Within PBEsol on r2SCAN geometries, one impact of a neutral 5 eV H atom on rearranged form of amorphous Si3N4 with F and NH (incident along the normal, on a line that passes 1.77 Å from H 0.7 Å above the top and 1.30 Å from N at the top, slab at 0 K, at the moment of the greatest force on the projectile) (remark: not checked against measurements; one trajectory, not a mean; a learned potential made the glass) is found to have a potential energy change ΔE_pot from the resting slab and far-off projectile of 3.08 eV.

One impact of a neutral 25 eV F atom on Si(100)-(2×1), with one F on each dimer atom (incident along the normal, aimed at a point 0.1 Å from the highest Si atom, on a line that passes 0.59 Å from F 1.5 Å above the top and 0.10 Å from Si at the top, slab at 0 K, at the moment of the greatest force on the projectile) was studied in r²SCAN (remark: not checked against measurements; one trajectory, not a mean), where its potential energy change ΔE_pot from the resting slab and far-off projectile equals 7.18 eV.